Calculated properties

| Compound | Symmetry | Functional | Result |
|---|---|---|---|
| Cs2TlCrI6 | #225 | r2SCAN+SOC | MAE per unit volume -0.0011 MJ/m³; magneto-crystalline anisotropy energy E_MCA -0.0029 meV per magnetic atom |
| Mn2PS6 | #162 | r2SCAN+SOC | MAE per unit volume -0.13 MJ/m³; magneto-crystalline anisotropy energy E_MCA -0.067 meV per magnetic atom |
| Zr2Co2Ga | #15 | r2SCAN+SOC | MAE per unit volume 0.051 MJ/m³; magneto-crystalline anisotropy energy E_MCA 0.013 meV per magnetic atom |
| Cs2VF4 | #139 | r2SCAN+SOC | MAE per unit volume 0.019 MJ/m³; magneto-crystalline anisotropy energy E_MCA 0.016 meV per magnetic atom |
| Y2Co3Al | #166 | r2SCAN+SOC | MAE per unit volume -0.45 MJ/m³; magneto-crystalline anisotropy energy E_MCA -0.094 meV per magnetic atom |
| Hf2Fe2Al | Cmmm | r2SCAN+SOC | MAE per unit volume 3.03 MJ/m³; magneto-crystalline anisotropy energy E_MCA 0.78 meV per magnetic atom; magnetocrystalline anisotropy field μ₀H_A 17 T; magnetic hardness parameter κ 4.27; theoretical limit of the magnetic energy product (BH)_max 42 kJ/m³ |
| Zr5CoZn4 | #123 | r2SCAN+SOC | MAE per unit volume 0.036 MJ/m³; magneto-crystalline anisotropy energy E_MCA 0.040 meV per magnetic atom |
| K2AgFeCl6 | #14 | r2SCAN+SOC | MAE per unit volume 0.0052 MJ/m³; magneto-crystalline anisotropy energy E_MCA 0.0079 meV per magnetic atom |
| WCo2Pt | I-4m2 | r2SCAN+SOC | MAE per unit volume -3.97 MJ/m³; magneto-crystalline anisotropy energy E_MCA -0.64 meV per magnetic atom |
| Mn2Co3Ge | #164 | r2SCAN+SOC | MAE per unit volume -0.061 MJ/m³; magneto-crystalline anisotropy energy E_MCA -0.0053 meV per magnetic atom |
| Sc2CoCu | #123 | r2SCAN+SOC | MAE per unit volume 0.023 MJ/m³; magneto-crystalline anisotropy energy E_MCA 0.0093 meV per magnetic atom |
| MnZn5 | P4/mmm | r2SCAN+SOC | MAE per unit volume 0.026 MJ/m³; magneto-crystalline anisotropy energy E_MCA 0.014 meV per magnetic atom; magnetocrystalline anisotropy field μ₀H_A 0.14 T; magnetic hardness parameter κ 0.38; theoretical limit of the magnetic energy product (BH)_max 36 kJ/m³ |
| Sc3CoCu2 | #65 | r2SCAN+SOC | MAE per unit volume 0.031 MJ/m³; magneto-crystalline anisotropy energy E_MCA 0.019 meV per magnetic atom |
| Co4RuGa5 | #123 | r2SCAN+SOC | MAE per unit volume 0.23 MJ/m³; magneto-crystalline anisotropy energy E_MCA 0.043 meV per magnetic atom |
| Y2Fe2Co15 | R-3m | r2SCAN+SOC | MAE per unit volume 0.85 MJ/m³; magneto-crystalline anisotropy energy E_MCA 0.075 meV per magnetic atom; magnetocrystalline anisotropy field μ₀H_A 1.5 T; magnetic hardness parameter κ 0.70; theoretical limit of the magnetic energy product (BH)_max 430 kJ/m³ |
| Cr2C | #58 | r2SCAN+SOC | MAE per unit volume 0.21 MJ/m³; magneto-crystalline anisotropy energy E_MCA 0.021 meV per magnetic atom |
| LaCo3Cu2 | #191 | r2SCAN+SOC | MAE per unit volume 0.56 MJ/m³; magneto-crystalline anisotropy energy E_MCA 0.10 meV per magnetic atom |
| OsCl2F2 | #65 | r2SCAN+SOC | MAE per unit volume 4.37 MJ/m³; magneto-crystalline anisotropy energy E_MCA 2.4 meV per magnetic atom |
| YHf2Co9 | R-3m | r2SCAN+SOC | MAE per unit volume 1.13 MJ/m³; magneto-crystalline anisotropy energy E_MCA 0.13 meV per magnetic atom; magnetocrystalline anisotropy field μ₀H_A 3.4 T; magnetic hardness parameter κ 1.44; theoretical limit of the magnetic energy product (BH)_max 136 kJ/m³ |
| Fe2Ni7 | #162 | r2SCAN+SOC | MAE per unit volume 0.60 MJ/m³; magneto-crystalline anisotropy energy E_MCA 0.041 meV per magnetic atom; magnetocrystalline anisotropy field μ₀H_A 1.2 T; magnetic hardness parameter κ 0.68; theoretical limit of the magnetic energy product (BH)_max 327 kJ/m³ |
| VMn2Al3 | #99 | r2SCAN+SOC | MAE per unit volume -0.33 MJ/m³; magneto-crystalline anisotropy energy E_MCA -0.058 meV per magnetic atom |
| CaMnSe2 | #166 | r2SCAN+SOC | MAE per unit volume 0.014 MJ/m³; magneto-crystalline anisotropy energy E_MCA 0.0079 meV per magnetic atom |
| FeNi14Al | #38 | r2SCAN+SOC | MAE per unit volume 0.070 MJ/m³; magneto-crystalline anisotropy energy E_MCA 0.0050 meV per magnetic atom |
| Fr2KCrH6 | #225 | r2SCAN+SOC | MAE per unit volume -0.038 MJ/m³; magneto-crystalline anisotropy energy E_MCA -0.044 meV per magnetic atom |